Simulation summary

r²SCAN predicts that tetragonal MgAl3SnN5 (312) (#82) (remark: may be polar) has a surface energy of 2.50 J m-2.
r²SCAN predicts that triclinic Mg11BeSnSi11As24 (1-12) (#1) has a surface energy of 0.73 J m-2.
r²SCAN gives the (11-2) surface of Zr9C6As4 (C2/m) a surface energy of 1.62 J m-2.
r²SCAN predicts that the (210) surface of TiFe3Co8Ge4 (Pm-3m) has a surface energy of 2.32 J m-2.
r²SCAN predicts that cubic TaFeRu2 (331) (#225) has a surface energy of 3.02 J m-2.
r²SCAN gives orthorhombic Al2VO4 (110) (#74) a surface energy of 1.17 J m-2.
r²SCAN gives hexagonal Be3TaN3 (10-10) (#194) a surface energy of 1.99 J m-2.
r²SCAN gives a (101)-oriented surface of triclinic Ca3V12O29(BO3) (#1) (remark: may be polar) a surface energy of 0.56 J m-2.
r²SCAN gives cubic CaCl2 (111) (#205) a surface energy of 0.29 J m-2.
r²SCAN+rVV10 gives C15 LaOs2 (111) (#227) a surface energy of 1.67 J m-2.
r²SCAN predicts that monoclinic MgHfNb6O11 (100) (#11) has a surface energy of 1.27 J m-2.
r²SCAN gives rhombohedral YPt7O15F (02-21) (#146) a surface energy of 1.32 J m-2.
r²SCAN+rVV10 gives tetragonal KLaZn2Sb2O (001) (#129) a surface energy of 0.20 J m-2.
r²SCAN gives orthorhombic W2NiRhB2 (011) (#31) (spin-unpolarized) a surface energy of 3.07 J m-2.
r²SCAN+rVV10 gives tetragonal KCa4Co8GaGe7 (001) (#107) a surface energy of 0.26 J m-2.
r²SCAN predicts that tetragonal Cu2RhSiTe4 (102) (#121) has a surface energy of 0.14 J m-2.